| formula | space group | method | result |
|---|---|---|---|
| RuRh | P4/nmm | PBEsol+SOC | density of states within about 0.2 eV of the Fermi level 1.072 states/eV per atom; mean Fermi velocity 5.330 10⁵ m/s |
| RhAg2Zn4 | I4/mmm | LAK | density of states within about 0.2 eV of the Fermi level 0.304 states/eV per atom |